Simulation summary

With DFT-PBEsol, we obtain for Au2MoTa3 (No. 38) (remark: doubtful: the cell and its end members may not have kept one structure) a ΔH_mix relative to Ta2Au (Fmmm) and Mo2Au (Fmmm) of -34.19 meV/atom.